Crystal & Symmetry & Theory & Modulus of rigidity [GPa] & Young's modulus of elasticity [GPa] \\
\hline
G-phase Ni16Ti6Ge7 & - & DFT-LDA & 93 & 245 \\
VZn2BiO6 & P-1, #2 & r2SCAN meta-GGA & 34 & 89 \\
Pd8Co & I4/mmm, #139 & r2SCAN meta-GGA & 65 & 174 \\
Sn5Se7 & C2/m, #12 & DFT (PBEsol) & 17 & 46 \\